In3Ga2Al2P7 (indium gallium aluminum phosphide) [R3m], under biaxial strain of +1.2% in the (10-10) plane | PET-OMat-S (machine-learned potential) | mean atomic volume 23.6 A^3/atom
GeSi2N4 [Imma] | SevenNet-0 (machine-learned potential) | mean atomic volume 9.0 A^3/atom